Calculated properties

r2SCAN+rVV10 run on hexagonal Al3LaNi2 [P6/mmm] finished: formation energy = -0.59 eV per atom
PET-OMat-S (machine-learned potential) run on orthorhombic Hg4S2Se3Zn [Imm2] finished: formation energy = -0.27 eV per atom
DFT (LDA) run on Ag3TiRh4 [P4/mmm] (remark: doubtful: it includes the strain energy of another functional's geometry) finished: formation energy = 0.01 eV per atom
DFT (LDA) run on rhombohedral Al2Cd3Se6 [R3] (remark: doubtful: it includes the strain energy of another functional's geometry) finished: formation energy = -0.64 eV per atom
PET-MAD-S 1.6 (machine-learned potential) run on tetragonal AsFrNa2S4 [I-42m] finished: formation energy = -0.95 eV per atom
r2SCAN+rVV10 run on rhombohedral AlInN4Sc2 [R3m] finished: formation energy = -1.43 eV per atom
r2SCAN+rVV10 run on tetragonal Al2Cu2Hf2NiRh [P-4m2] finished: formation energy = -0.59 eV per atom
DFT-PBEsol run on cubic MgNY3 [Pm-3m] finished: formation energy = -0.80 eV per atom
DFT-r2SCAN run on SrZn2Ge2 [C2/m] finished: formation energy = -0.42 eV per atom
DFT-r2SCAN run on rhombohedral As2GeSTe3 [R3m] (remark: doubtful: it includes the strain energy of another functional's geometry) finished: formation energy = -0.02 eV per atom
DFT-HSE06 run on alpha-zirconium monosilicide [Pnma] (remark: doubtful: it includes the strain energy of another functional's geometry) finished: formation energy = -1.03 eV per atom [experimental value: formation enthalpy = -37 kcal/mol (FeB type, 298 K)]
SevenNet-l3i5 (machine-learned potential) run on AgMgAlTe3 [Cm] finished: formation energy = -0.53 eV per atom